Calculated properties

At the optB88-vdW//rev-vdW-DF2 level, the reaction CF3C(O)CC(CF3)O* → CC(CF3)O* + CF3CO* on Rh(111) (remark: not checked against measurements) shows a Δ$_r$E for separately adsorbed species of -0.15 eV. At the DFT-PBEsol level, the band of the symmetric C-O stretch of O bonded to C and Hf (mixed with the C-C stretch of C bonded to C and two O; skeletal bend at C bonded to C and two O; one mode per cell) at the reacting site after the step OH* + CF3COOH → O2CCF3* + H2O on hydroxylated monoclinic HfO$_2$($\bar{1}$11) with terminal and bridging OH densities of 2.3 and 2.3 nm⁻² respectively (1.3 nm² cell) (remark: such values missed their lab check in r2SCAN+rVV10; the product may have lower forms) shows an ω$_{harm}$ of 1429 cm⁻¹. At the B2GP-PLYP-D3(BJ)//ωB97X-D3(BJ) level, the gas-phase dissociative electron attachment e⁻ + SiMe2Br2 → SiMe2Br⁻ + Br (remark: not checked against measurements) shows a thermochemical onset at 0 K of 2.53 eV. At the DFT-HSE06 level, a C dangling bond (backed by three Si) near the interface of nitrided SiO2 on 4H-SiC(11-20) (0.8 Å into the 4H-SiC from interface 2) (remark: one site in one model; this method failed its lab check) shows a U_eff = E(q+1) + E(q−1) − 2E(q) at q = 0 of 2.10 eV. According to ωB97M-V//ωB97X-D3(BJ), gaseous AsH(tBu) (name: (tert-butyl)hydridoarsenic) has an As 4p character of the vertically ionized orbital of 95 % and an RMS radius of the orbital vacated by vertical ionization of 1.6 Å. According to transition-state theory on r²SCAN+rVV10, the etch step CH3F(g) → CH3 (on 1 O) + F (on 1 Ir) (CH3F breaking its C-F bond) on unpassivated IrO$_2$(110) surface (1.20 nm² cell) (remark: not checked against measurements; a lower path may exist; a structure isn't fully relaxed) has a log10(rate/s⁻¹) per free site, from the gas at 1 Torr and 250 °C of -1.0, a log10(rate/s⁻¹) per free site, from the gas at 1 Torr and 600 °C of 0.6, a log10 of the surface reaction rate constant in s⁻¹ at 25 °C, from the adsorbed state of -10.7, a log10 of the surface reaction rate constant in s⁻¹ at 250 °C, from the adsorbed state of -0.5 and a log10 of the surface reaction rate constant in s⁻¹ at 600 °C, from the adsorbed state of 5.0. According to r²SCAN+rVV10 with HSE06 band edges + a hydrogenic model with r²SCAN's band mass, interstitial Al in wurtzite CdS in P63mc (remark: a lower state may be missing; the guest may have taken a host atom's site) has a trap level E$_t$ − E$_v$ (+/0) of 2.20 eV and a trap depth E$_c$ − E$_t$ (+/0) of 0.03 eV. At the rev-vdW-DF2 level, 3L-MoS$_2$ in the AbA-BcB-AbA configuration (sites lettered from the bottom, anions in capitals, doped by two symmetric gates, carriers at 300 K, atoms held fixed) (remark: not checked against measurements; rough if the carriers fill a light pocket) shows a Fermi-level offset E$_F$ − E$_v$ at a p-type sheet carrier concentration of 3×10¹³ cm⁻² of -82 meV, a Fermi-level offset E$_F$ − E$_v$ at a p-type sheet carrier concentration of 1×10¹³ cm⁻² of -16 meV, a Fermi-level offset E$_F$ − E$_v$ at a p-type sheet carrier concentration of 0.3×10¹³ cm⁻² of 26 meV, an E$_F$ − E$_C$ at n = 0.3×10¹³ cm⁻² of -77 meV, an E$_F$ − E$_C$ at n = 1×10¹³ cm⁻² of -45 meV and an E$_F$ − E$_C$ at n = 3×10¹³ cm⁻² of -13 meV. At the DFT-r2SCAN level, an O atom (bonded to 2 In and 1 Ga; 2.41 Å from the defect) at interstitial H (charge -1; as H on metal; nearest metals Ga at 1.5 Å, In at 2.3 Å, In at 2.9 Å, In at 3.1 Å and In at 3.3 Å) in amorphous In-Ga-Zn oxide (In:Ga:Zn = 2:1:1) (remark: such values missed their lab check; a learned potential made the glass; usually not the lowest form at this charge; includes a lasting rearrangement of the glass) shows a ¹⁷O quadrupolar coupling constant C_Q of 5.96 MHz and a η$_Q$ of 0.16. According to RPBE at r²SCAN's lattice, Mg replacing Zr next to C replacing O (MgZr–CO) in baddeleyite (zirconium(IV) oxide) (charge +2, at a 3-fold site of O, C1 symmetry, local vibrational mode: the 2nd highest of 3, mainly a stretch of O-C) (remark: its lab check passed, but had no case like this) has a harmonic vibrational wavenumber of 1068 cm⁻¹. According to DD-r²SCAN + one-dimensional multiphonon theory with HSE06 coupling, an As vacancy defect (VAs) in cubic gallium monoarsenide (net spin 0 μB at charge +3 and 1 μB at charge +2) (remark: one charge is never the lowest (negative U); depends on where the coupling is taken; such values missed their lab check badly, and real capture can be far faster) has a hole-capture cross section of the +2 charge state at 300 K, direct multiphonon process of 8.1e-19 cm². According to rev-vdW-DF2, 3-layer MoSe$_2$ with AbA BcB CaC stacking (sites lettered from the bottom, anions in capitals, in an applied vertical field D/ε0, positive upward, atoms held fixed) (remark: not checked against measurements) has an out-of-plane electronic polarizability per unit area divided by ε_0 (slope of potential step vs. field) of 17.06 Å. At the rev-vdW-DF2 level, the Cu(110) slab with a single W-for-Cu substitution at 1.2 Å depth shows a signed vertical distance of W above the clean slab's top atoms of -1.11 Å, an off-site displacement of W of 0.05 Å, a nearest-neighbor W–Cu distance of 2.54 Å, a W Bader charge of 0.51 e and a greatest distance moved by a host atom of 0.12 Å. At the HSE06 on r²SCAN geometries level, a Zn atom (bonded to 4 O; 3.47 Å from the defect) at interstitial H (charge +1; as a hydroxyl; nearest metals Zn at 2.4 Å, Zn at 2.4 Å, In at 2.6 Å, Zn at 2.7 Å and In at 2.9 Å) in non-crystalline InGaZnO$_4$ formed by cooling at 3 kelvin per picosecond (remark: such values missed their lab check; a learned potential made the glass) shows a ⁶⁷Zn quadrupole coupling C_Q (eQV_zz/h) of -17.6 MHz. At the RPBE on rescaled r²SCAN geometries level, a self-supporting film (orientation (010), thickness 0.41 nm) of titanium disilicide (TiSi$_2$) in Fddd, #70 (with a the shortest axis and c the longest, 6 atomic layers, both faces Si-terminated and cut 0.72 Å above the next Ti layer, 300 K, current along [100]) (remark: not checked against measurements; partly reconstructed from the ideal cut; very sensitive to the Fermi level) shows a width-normalised ballistic conductance for a chemical potential shift of -0.2 eV of 1.51 G₀/nm, a width-normalised ballistic conductance for a chemical potential shift of -0.1 eV of 1.34 G₀/nm, a width-normalised ballistic conductance for a chemical potential shift of +0.1 eV of 2.15 G₀/nm and a width-normalised ballistic conductance for a chemical potential shift of +0.2 eV of 2.93 G₀/nm. According to DFT-r2SCAN, monoclinic (P21/c) HfO2 with Nd on 6.25% of the cation sites and compensating vacancies on 1.56% of the O sites (stress-free, one quasi-random Hf30Nd2O63 cell) (remark: not checked against measurements) has a ΔE relative to the polar Pca2_1 phase of -37.2 meV per formula unit.